Computed values

crystal; space group; system; functional; VBM depth below vacuum [eV]
Sr3GaAlP4; C2; (101) surface; r2SCAN+rVV10; 3.90